Computed values

Crystal & Case & Theory & Remark & In 1s binding energy shift without final-state effects, relative to the In average in the defect-free film [eV] & ΔE$_{B}$(In 1s, initial state) with respect to the same site in the defect-free cell [eV] \\
\hline
amorphous indium gallium zinc oxide with an atomic ratio of In:Ga:Zn = 3:2:1 & In atom (bonded to 4 O; 3.99 Å from the defect) at interstitial H (charge +1; as a hydroxyl; nearest metals Ga at 2.5 Å, In at 2.7 Å, Zn at 2.8 Å, Ga at 3.1 Å and In at 3.1 Å) & r2SCAN & not checked against measurements; a learned potential made the glass; includes a lasting rearrangement of the glass; without the cell's charged background, about 0.2 eV higher per unit of positive charge; with the core hole its sign may differ & 0.18 & 0.03 \\
amorphous indium gallium zinc oxide with an atomic ratio of In:Ga:Zn = 4:1:1 & In atom (bonded to 6 O; 2.64 Å from the defect) at interstitial H (charge +1; as a hydroxyl; nearest metals Zn at 2.5 Å, In at 2.6 Å, In at 2.6 Å, In at 3.3 Å and Zn at 3.4 Å) & r2SCAN & not checked against measurements; a learned potential made the glass; without the cell's charged background, about 0.2 eV higher per unit of positive charge; with the core hole its sign may differ & -0.46 & 0.05 \\
amorphous In-Ga-Zn oxide (In:Ga:Zn = 2:1:3) & In atom (bonded to 6 O; 3.78 Å from the defect) at an O vacancy (charge +2; the missing O was bonded to 2 In and 2 Zn; nearest metals Zn at 2.1 Å, In at 2.3 Å, In at 2.3 Å, Zn at 2.4 Å and Zn at 3.5 Å) & r2SCAN & not checked against measurements; a learned potential made the glass; without the cell's charged background, about 0.2 eV higher per unit of positive charge; with the core hole its sign may differ & -0.44 & -0.10 \\
am-In$_{2}$O$_{3}$ & In atom (bonded to 5 O; 3.66 Å from the defect) at interstitial H (charge +1; as a hydroxyl; nearest metals In at 2.6 Å, In at 2.6 Å, In at 2.6 Å, In at 2.7 Å and In at 2.8 Å) & r2SCAN & not checked against measurements; a learned potential made the glass; without the cell's charged background, about 0.2 eV higher per unit of positive charge; with the core hole its sign may differ & -0.11 & 0.17 \\
amorphous In-Zn mixed oxide with a molar In-to-Zn ratio of 5:1 & In atom (bonded to 6 O; 2.69 Å from the defect) at an O vacancy with one H 4.1 Å away (charge +1; as H on metal; the missing O was bonded to 4 In; the metals nearest to the vacant site are In at 2.2 Å, In at 2.3 Å, In at 2.5 Å, In at 2.7 Å and Zn at 2.9 Å) & r2SCAN & not checked against measurements; a learned potential made the glass; without the cell's charged background, about 0.2 eV higher per unit of positive charge; with the core hole its sign may differ & 0.38 & -0.20 \\
amorphous In-Ga mixed oxide with a molar In-to-Ga ratio of 2:1 & In atom (bonded to 6 O; 3.44 Å from the defect) at interstitial H (charge +1; as a hydroxyl; nearest metals In at 2.4 Å, In at 2.4 Å, In at 3.0 Å, Ga at 3.1 Å and Ga at 3.1 Å) & r2SCAN & not checked against measurements; a learned potential made the glass; without the cell's charged background, about 0.2 eV higher per unit of positive charge; with the core hole its sign may differ & -0.24 & -0.12 \\
amorphous indium gallium zinc oxide with an atomic ratio of In:Ga:Zn = 3:1:1 & In atom (bonded to 5 O; 3.61 Å from the defect) at an O vacancy with one H 3.9 Å away (charge +1; as H on metal; the missing O was bonded to 1 In and 3 Zn; the metals nearest to the vacant site are Zn at 2.0 Å, Zn at 2.1 Å, Zn at 2.4 Å, In at 2.5 Å and In at 3.0 Å) & r2SCAN & not checked against measurements; a learned potential made the glass; without the cell's charged background, about 0.2 eV higher per unit of positive charge; with the core hole its sign may differ & 0.30 & 0.34 \\
amorphous In-Ga mixed oxide with a molar In-to-Ga ratio of 1:1 & In atom (bonded to 5 O; 3.62 Å from the defect) at interstitial H (charge +1; as a hydroxyl; nearest metals Ga at 2.5 Å, In at 2.6 Å, Ga at 2.6 Å, Ga at 2.7 Å and In at 2.8 Å) & r2SCAN & not checked against measurements; a learned potential made the glass; includes a lasting rearrangement of the glass; without the cell's charged background, about 0.2 eV higher per unit of positive charge; with the core hole its sign may differ & 0.46 & 0.04 \\
amorphous indium gallium zinc oxide with an atomic ratio of In:Ga:Zn = 2:3:1 & In atom (with a share of the trapped electrons; neighbours O at 2.18, 2.21, 2.22 and 2.22 Å; H at 2.14 Å; nearest metal Ga at 2.60 Å; 1.55 Å from the defect) at an O vacancy holding one H (charge -1; as H on metal; the missing O was bonded to 1 In, 2 Ga and 1 Zn; nearest metals In at 1.6 Å, Ga at 2.0 Å, Ga at 2.1 Å, Zn at 2.7 Å and Ga at 3.5 Å) & r2SCAN & not checked against measurements; a learned potential made the glass; it may ionize in a larger cell; metals trap two of the electrons, and in HSE06 such forms are almost never as stable as charge +1; without the cell's charged background, about 0.2 eV higher per unit of positive charge; with the core hole its sign may differ & -0.10 & 0.14 \\
amorphous In-Zn oxide (In:Zn = 1:1) & In atom (bonded to 6 O; to 5 O without the defect; 3.77 Å from the defect) at an O vacancy (charge +2; the missing O was bonded to 3 In and 1 Zn; nearest metals In at 2.0 Å, Zn at 2.2 Å, In at 2.4 Å, In at 2.5 Å and In at 3.5 Å) & r2SCAN & not checked against measurements; a learned potential made the glass; without the cell's charged background, about 0.2 eV higher per unit of positive charge; with the core hole its sign may differ & -0.09 & -0.18 \\
amorphous In-Zn mixed oxide with a molar In-to-Zn ratio of 2:1 & In atom (bonded to 5 O; 3.22 Å from the defect) at interstitial H (charge +1; as a hydroxyl; nearest metals Zn at 2.3 Å, In at 2.6 Å, In at 2.7 Å, In at 2.7 Å and In at 2.8 Å) & r2SCAN & not checked against measurements; a learned potential made the glass; the structure isn't a minimum in HSE06; without the cell's charged background, about 0.2 eV higher per unit of positive charge; with the core hole its sign may differ & 0.34 & 0.11 \\